a fit to the RPA's screening (on r²SCAN's bands) gives orthorhombic HgICl (#24) an inverse screening length μ of 1.17 Å⁻¹.

a fit to the RPA's screening (on r²SCAN's bands) gives rhombohedral LiAgBr₂ (#166) an inverse screening length μ of 1.26 Å⁻¹.